{"formula": "Ag6Co3Ni5Ru2", "sg": "P1, no. 1", "xc": "r2SCAN", "remark": "doubtful", "energy of mixing from RuCo4Ag3 and RuNi4Ag3 in the Cm structure [meV/atom]": -0.397}